Calculated properties

the reaction N2H4* → 2 NH2* on Ru(0001) precovered with 3.1 Me-amd per nm² (1.59 nm² cell, Me-amd: N,N'-dimethylacetamidinate) was studied in RPBE//rev-vdW-DF2 (remark: any barrier to entering the layer is left out), where its transition-state energy referenced to the vapour-phase reactant equals 1.26 eV. the reaction CH3OH* → CH3O* + H* on Rh(111) precovered with 1.9 (MeCp) per nm² (1.57 nm² cell) was studied in RPBE//rev-vdW-DF2 (remark: any barrier to entering the layer is left out), where its transition-state energy referenced to the vapour-phase reactant equals 0.99 eV. Within RPBE//rev-vdW-DF2, the reaction HCOOH* → HCO* + OH* on Mo(321) precovered with 1.2 C6H6 per nm² (1.67 nm² cell) (remark: any barrier to entering the layer is left out) is found to have a transition-state energy referenced to the vapour-phase reactant of -0.58 eV.